Formula  Case  Method  Remark  Result
(2×1)-reconstructed silicon (100) surface with one hydrogen atom bonded to each dimer atom  one impact of a neutral 50 eV Ar atom, incident at 55° from the normal, on a line that passes 1.07 Å from H 1.4 Å above the top and 1.85 Å from Si at the top, slab at 0 K, depths below the host's highest atom, negative above it  r²SCAN molecular dynamics  one trajectory, not a mean  potential energy gain after 0.8 fs -0.01 eV; potential energy gain after 5 fs 0.11 eV; potential energy gain after 9.2 fs 0.75 eV; potential energy gain after 13.5 fs 2.23 eV; potential energy gain after 18.2 fs 2.91 eV; potential energy gain after 23.1 fs 5.80 eV
(110) surface of copper, initially bare, with 11.2 chlorine atoms added per square nanometer  recoil ejection of Cu from the surface, kick along the outward normal to Cu, 3 Cu-Cu and 3 Cu-Cl bonds to the surface, 0.84 Å below the highest atom, 0.72 nm² cell at 0 K, one trajectory at 4.862 eV recoil  r²SCAN molecular dynamics  -  potential energy gain after 155.77 fs 3.51 eV; potential energy gain after 200.43 fs 3.70 eV; potential energy gain after 262.94 fs 3.87 eV
hydroxylated α-Al2O3(0001), with 15.3 bridging OH per nm²  one impact of a neutral 25 eV Ar atom, incident along the normal, on a line that passes 1.44 Å from H 0.8 Å above the top and 0.95 Å from O at the top, slab at 0 K, depths below the host's highest atom, negative above it  r²SCAN molecular dynamics  the total energy wasn't well conserved; one trajectory, not a mean  potential energy gain after 37.4 fs 12.63 eV; potential energy gain after 52.4 fs 15.69 eV; potential energy gain after 128 fs 14.42 eV; potential energy gain after 168.7 fs 11.86 eV; potential energy gain after 197 fs 7.25 eV; potential energy gain after 224.6 fs 7.72 eV
fluorinated monoclinic HfO2(-111), with 18.3 F per nm², after adding 6.1 HF per nm²  one impact of a neutral 25 eV Ar atom, incident along the normal, on a line that passes 1.12 Å from H 2.2 Å below the top and 0.58 Å from O 2.9 Å below the top, slab at 0 K, depths below the host's highest atom, negative above it  r²SCAN molecular dynamics  the total energy wasn't well conserved; one trajectory, not a mean  potential energy gain after 1.2 fs -0.01 eV; potential energy gain after 7.1 fs 0.01 eV; potential energy gain after 13 fs 0.06 eV; potential energy gain after 18.9 fs 0.07 eV; potential energy gain after 24.9 fs 0.03 eV; potential energy gain after 30.8 fs 0.12 eV
(110) surface of molybdenum, initially bare, with 14.3 hydrogen atoms added per square nanometer  recoil ejection of Mo from the surface, kick along the outward normal to Mo, 10 Mo-Mo and 3 Mo-H bonds to the surface, 1.08 Å below the highest atom, 0.84 nm² cell at 0 K, one trajectory at 8.582 eV recoil  r²SCAN molecular dynamics  -  potential energy gain after 134.97 fs 7.42 eV; potential energy gain after 176.77 fs 7.65 eV
clean (100) surface of aluminum  one impact of a neutral 50 eV Ar atom, arriving at 90° to the surface plane, directed at a point 0.1 Å from the highest aluminum atom, line of approach 0.10 Å from top Al and 1.90 Å from Al 2.1 Å down from the top, target at 0 K, depths beneath the host's outermost atom, negative toward the vacuum  r²SCAN molecular dynamics  one trajectory, not a mean  potential energy gain after 0.8 fs -0.02 eV; potential energy gain after 5 fs 0.05 eV; potential energy gain after 9.2 fs 0.53 eV; potential energy gain after 13.4 fs 2.65 eV; potential energy gain after 18 fs 17.33 eV; potential energy gain after 19.1 fs 20.99 eV